DFT results

B₂BaMgO₅ [C2] was studied in DFT (PBEsol), where its bulk modulus equals 57 GPa.

Within DFT (PBEsol), CdHgZn2S4 [I-42m] is found to have a bulk modulus of 69 GPa.

Within HSE06 hybrid DFT, Sr3MgO [Pm-3m] is found to have a bulk modulus of 34 GPa.

Within SOGGA, K<sub>5</sub>PS [P4/mmm] is found to have a bulk modulus of 19 GPa.